DFT-r2SCAN gives IrMoO$_{6}$ in No. 14 a magnetization M of 0.0 μB per atom.

r2SCAN+U gives Ba4Cr2WMoO12 in R-3m a magnetization M of 0.0 μB per atom.

r2SCAN+U gives CaVSi$_{2}$O$_{6}$ in No. 15 a magnetization M of 0.0 μB per atom.

DFT-r2SCAN gives CeYbS$_{3}$ in No. 63 a magnetization M of 0.0 μB per atom.